When β-NbBiO4 is calculated with HSE, the total magnetic moment per atom is 0.00 μ_B/atom.